| crystal | symmetry | system | functional | remark | integrated spin magnetization in the atom's Voronoi volume [electrons] |
|---|---|---|---|---|---|
| diamond cubic Si | Fd-3m | Ge on Si's site next to interstitial Si, charge -1, spin 1/2, about Cs symmetry, nucleus: Si with 4 Si at 2.33 to 2.35 Å, 3.99 Å from the atom with the most spin, mean of 2 alike | PBEsol on HSE06 geometries | probably depends on the cell's size; sensitive to the k-mesh | 0.009 |